Computed values

Compound; Case; Method; Remark; Segregation energy from bulk 4H-SiC [eV]
SiO2/4H-SiC(0001) junction with an interfacial H interstitial; 1.74×10¹⁴/cm²; HSE06; "an idealized interface; this method failed its lab check"; -1.00